Computed values

Crystal	System	Functional	Remark	Result
am-InGaZnO4	O atom (bonded to 1 Ga and 2 Zn at 1.79 to 1.94 Å), undefected host, quenched structure no. 8	r2SCAN meta-GGA	such values missed their lab check; a learned potential made the glass; the sign means little, as η is near 1	C_Q (e²qQ/h) of ¹⁷O -3.00 MHz; asymmetry η_Q of the quadrupole coupling tensor 0.93
amorphous 2:2:1 indium-gallium-zinc oxide	O atom (bonded to 2 In and 1 Ga; to 2 In, 1 Ga and 1 Zn without the defect; 2.05 Å from the defect) at interstitial H (charge +1; as a hydroxyl; nearest metals Ga at 2.4 Å, In at 2.5 Å, Zn at 2.8 Å, Ga at 2.9 Å and In at 3.4 Å)	HSE06 on r²SCAN geometries	such values missed their lab check; a learned potential made the glass	C_Q (e²qQ/h) of ¹⁷O 4.55 MHz
amorphous 3:2:1 indium-gallium-zinc oxide	O atom (bonded to 1 In and 2 Ga; 2.85 Å from the defect) at interstitial H (charge +1; as a hydroxyl; nearest metals Ga at 2.4 Å, Ga at 2.7 Å, In at 2.8 Å, Ga at 3.1 Å and Ga at 3.4 Å)	r2SCAN meta-GGA	such values missed their lab check; a learned potential made the glass	C_Q (e²qQ/h) of ¹⁷O 6.03 MHz; asymmetry η_Q of the quadrupole coupling tensor 0.42
am-Ga2O3	O atom (bonded to 3 Ga; 2.85 Å from the defect) at an O vacancy (charge +2; the missing O was bonded to 3 Ga; nearest metals Ga at 2.0 Å, Ga at 2.1 Å, Ga at 2.7 Å, Ga at 3.0 Å and Ga at 3.0 Å)	HSE06 on r²SCAN geometries	such values missed their lab check; a learned potential made the glass	C_Q (e²qQ/h) of ¹⁷O 4.20 MHz
amorphous 2:1:1 indium-gallium-zinc oxide	O atom (bonded to 1 In, 1 Ga and 1 Zn at 1.82 to 2.08 Å) (the higher in coupling of 2 such), undefected host, quenched structure no. 2	HSE06 on r²SCAN geometries	such values missed their lab check; a learned potential made the glass	C_Q (e²qQ/h) of ¹⁷O 4.84 MHz
amorphous 5:1:6 indium-gallium-zinc oxide	O atom (bonded to 2 In and 1 Ga; 3.17 Å from the defect) at an O vacancy holding two H (charge +2; as one H on metal and a hydroxyl; the missing O was bonded to 3 In; nearest metals In at 2.0 Å, In at 2.3 Å, In at 2.6 Å, In at 2.9 Å and In at 3.3 Å)	r2SCAN meta-GGA	such values missed their lab check; a learned potential made the glass	C_Q (e²qQ/h) of ¹⁷O 4.63 MHz; asymmetry η_Q of the quadrupole coupling tensor 0.69
amorphous In-Ga-Zn oxide (In:Ga:Zn = 3:1:2)	O atom (bonded to 1 In and 2 Zn; to 2 In and 2 Zn without the defect; 2.67 Å from the defect) at an O vacancy holding one H (charge +1; as H on metal; the missing O was bonded to 3 In and 1 Zn; nearest metals Zn at 1.7 Å, In at 2.2 Å, In at 2.5 Å, In at 2.6 Å and In at 3.4 Å)	r2SCAN meta-GGA	such values missed their lab check; a learned potential made the glass; includes a lasting rearrangement of the glass; the sign means little, as η is near 1	C_Q (e²qQ/h) of ¹⁷O -4.39 MHz; asymmetry η_Q of the quadrupole coupling tensor 0.90
amorphous 1:3:2 indium-gallium-zinc oxide	O atom (bonded to 2 Ga and 1 Zn; 3.73 Å from the defect) at an O vacancy holding one H (charge -1; as H on metal; the missing O was bonded to 1 Ga and 3 Zn; nearest metals Ga at 1.6 Å, Zn at 1.6 Å, Ga at 2.0 Å, Ga at 3.2 Å and Ga at 3.3 Å)	HSE06 on r²SCAN geometries	such values missed their lab check; a learned potential made the glass; it may ionize in a larger cell; metals trap two of the electrons, and in HSE06 such forms are almost never as stable as charge +1	C_Q (e²qQ/h) of ¹⁷O 5.29 MHz
amorphous In-Ga-Zn oxide (In:Ga:Zn = 2:1:3)	O atom (bonded to 1 In and 3 Zn at 1.87 to 2.31 Å), defect-free, quenched sample 1	LAK on r²SCAN geometries	such values missed their lab check; a learned potential made the glass	C_Q (e²qQ/h) of ¹⁷O 2.24 MHz
amorphous 10:1:1 indium-gallium-zinc oxide	O atom (bonded to 2 In and 1 Ga; 2.94 Å from the defect) at an O vacancy (charge +2; the missing O was bonded to 2 In and 1 Zn; nearest metals In at 2.1 Å, Zn at 2.2 Å, In at 2.6 Å, In at 3.3 Å and In at 3.4 Å)	r2SCAN meta-GGA	such values missed their lab check; a learned potential made the glass	C_Q (e²qQ/h) of ¹⁷O 4.47 MHz; asymmetry η_Q of the quadrupole coupling tensor 0.84
amorphous In-Ga mixed oxide with a molar In-to-Ga ratio of 1:2	O atom (bonded to 1 In and 2 Ga; to 2 In and 1 Ga without the defect; 2.08 Å from the defect) at an O vacancy holding one H (charge +1; as H on metal; the missing O was bonded to 2 In and 2 Ga; nearest metals Ga at 1.8 Å, Ga at 2.2 Å, In at 2.3 Å, In at 2.7 Å and Ga at 3.5 Å)	LAK on r²SCAN geometries	such values missed their lab check; a learned potential made the glass; includes a lasting rearrangement of the glass	C_Q (e²qQ/h) of ¹⁷O 4.10 MHz
amorphous Ga-Zn mixed oxide with a molar Ga-to-Zn ratio of 1:1	O atom (bonded to 1 Ga and 2 Zn; 2.97 Å from the defect) (the higher in coupling of 2 such) at an O vacancy holding one H (charge +1; as H on metal; the missing O was bonded to 2 Ga and 2 Zn; nearest metals Zn at 1.8 Å, Zn at 2.0 Å, Ga at 2.5 Å, Zn at 3.0 Å and Ga at 3.0 Å)	r2SCAN meta-GGA	such values missed their lab check; a learned potential made the glass	C_Q (e²qQ/h) of ¹⁷O 5.58 MHz; asymmetry η_Q of the quadrupole coupling tensor 0.77
amorphous In-Ga-Zn oxide (In:Ga:Zn = 5:1:3)	O atom (bonded to 3 In and 1 Ga at 1.86 to 2.46 Å), defect-free, quenched sample 4	HSE06 on r²SCAN geometries	such values missed their lab check; a learned potential made the glass	C_Q (e²qQ/h) of ¹⁷O 3.29 MHz
amorphous Ga-Zn mixed oxide with a molar Ga-to-Zn ratio of 1:5	O atom (bonded to 4 Zn at 1.94 to 2.21 Å), undefected host, quenched structure no. 2	LAK on r²SCAN geometries	such values missed their lab check; a learned potential made the glass	C_Q (e²qQ/h) of ¹⁷O 2.29 MHz
amorphous Ga-Zn oxide (Ga:Zn = 1:2)	O atom (bonded to 4 Zn; 3.19 Å from the defect) at interstitial H (charge +1; as a hydroxyl; nearest metals Zn at 2.5 Å, Zn at 2.7 Å, Zn at 2.8 Å, Ga at 2.8 Å and Ga at 3.1 Å)	r2SCAN meta-GGA	such values missed their lab check; a learned potential made the glass; includes a lasting rearrangement of the glass	C_Q (e²qQ/h) of ¹⁷O 2.71 MHz; asymmetry η_Q of the quadrupole coupling tensor 0.42
amorphous In-Zn oxide (In:Zn = 1:1)	O atom (bonded to 1 In and 3 Zn at 1.95 to 2.28 Å), defect-free, quenched sample 4	r2SCAN meta-GGA	such values missed their lab check; a learned potential made the glass	C_Q (e²qQ/h) of ¹⁷O -2.26 MHz; asymmetry η_Q of the quadrupole coupling tensor 0.43
amorphous In-Ga mixed oxide with a molar In-to-Ga ratio of 3:1	O atom (neighbours In at 2.12 Å (which has 5 O), In at 2.16 Å (5 O), In at 2.27 Å (5 O), In at 2.34 Å (4 O); 3.14 Å from the defect) at an O vacancy holding one H (charge -1; as H on metal; the missing O was bonded to 4 In; nearest metals Ga at 1.6 Å, In at 2.2 Å, In at 2.3 Å, In at 2.6 Å and In at 3.7 Å)	r2SCAN meta-GGA	such values missed their lab check; a learned potential made the glass; it may ionize in a larger cell; metals trap two of the electrons, and in HSE06 such forms are almost never as stable as charge +1	C_Q (e²qQ/h) of ¹⁷O -2.27 MHz; asymmetry η_Q of the quadrupole coupling tensor 0.67
amorphous 4:2:3 indium-gallium-zinc oxide	O atom (bonded to 2 In and 1 Zn; 2.38 Å from the defect) at interstitial H (charge -1; as H on metal; nearest metals In at 1.8 Å, In at 2.2 Å, Zn at 2.4 Å, In at 2.5 Å and In at 3.1 Å)	LAK on r²SCAN geometries	such values missed their lab check; a learned potential made the glass; usually not the lowest form at this charge	C_Q (e²qQ/h) of ¹⁷O 4.92 MHz
amorphous 1:1:4 indium-gallium-zinc oxide	O atom (bonded to 4 Zn; 3.87 Å from the defect) at interstitial H (charge -1; as H on metal; nearest metals Ga at 1.6 Å, Zn at 2.6 Å, Zn at 2.9 Å, Zn at 3.0 Å and Zn at 3.0 Å)	r2SCAN meta-GGA	such values missed their lab check; a learned potential made the glass; usually not the lowest form at this charge	C_Q (e²qQ/h) of ¹⁷O 3.90 MHz; asymmetry η_Q of the quadrupole coupling tensor 0.69
amorphous In-Zn oxide (In:Zn = 1:3)	O atom (bonded to 2 In and 1 Zn at 1.95 to 2.13 Å), defect-free, quenched sample 3	r²SCAN with semicore states	such values missed their lab check; a learned potential made the glass	C_Q (e²qQ/h) of ¹⁷O -3.35 MHz
amorphous 2:1:2 indium-gallium-zinc oxide	O atom (bonded to 2 In and 1 Ga; 3.36 Å from the defect) at an O vacancy holding one H (charge +1; as H on metal; the missing O was bonded to 3 In; nearest metals In at 2.1 Å, In at 2.1 Å, In at 2.6 Å, In at 3.3 Å and Zn at 3.5 Å)	LAK on r²SCAN geometries	such values missed their lab check; a learned potential made the glass; the sign means little, as η is near 1	C_Q (e²qQ/h) of ¹⁷O 3.27 MHz
amorphous 1:2:1 indium-gallium-zinc oxide	O atom (bonded to 3 Ga; 2.64 Å from the defect) at interstitial H (charge +1; as a hydroxyl; nearest metals Ga at 2.5 Å, Ga at 2.5 Å, In at 2.6 Å, Ga at 2.9 Å and Ga at 3.3 Å)	HSE06 on r²SCAN geometries	such values missed their lab check; a learned potential made the glass	C_Q (e²qQ/h) of ¹⁷O 4.56 MHz
amorphous In2O3	O atom (bonded to 4 In; 3.58 Å from the defect) at interstitial H (charge -1; as a hydroxyl; nearest metals In at 2.6 Å, In at 2.7 Å, In at 2.7 Å, In at 2.8 Å and In at 2.9 Å)	r2SCAN meta-GGA	such values missed their lab check; a learned potential made the glass; it may ionize in a larger cell; metals trap two of the electrons, and in HSE06 such forms are almost never as stable as charge +1	C_Q (e²qQ/h) of ¹⁷O -2.45 MHz; asymmetry η_Q of the quadrupole coupling tensor 0.83
amorphous In-Zn mixed oxide with a molar In-to-Zn ratio of 5:1	O atom (bonded to 3 In and 1 Zn at 2.07 to 2.42 Å), undefected host, quenched structure no. 1	r2SCAN meta-GGA	such values missed their lab check; a learned potential made the glass	C_Q (e²qQ/h) of ¹⁷O 3.56 MHz; asymmetry η_Q of the quadrupole coupling tensor 0.58